Si4Ge3C [P-43m] was studied in GGA-PBE (remark: doubtful: it includes the strain energy of another functional's geometry), where its alloy formation enthalpy from the F-43m parent compounds SiC and SiGe equals 261.2 meV/atom.